Computed values

* AgCa2GaTe4 [I-42m, tetragonal]: MACE-MPA-0 (machine-learned potential) atomic volume 38.6 A^3/atom